Computed values

DD-PBE0 on HSE06 geometries gives a C_O center in B1 magnesia (charge +3, spin 1/2, about Cs symmetry, nucleus: Mg with 5 O at 1.96 to 2.15 Å and 1 C at 2.19 Å, 2.19 Å from the atom with the most spin, mean of 2 alike) (remark: this charge is never the stable one; the isotropic part lacks core polarization) a ²⁵Mg Fermi contact term a_iso of 0.23 MHz and an axial component b of the ²⁵Mg hyperfine tensor (A∥ = A_iso + 2b) of -0.62 MHz.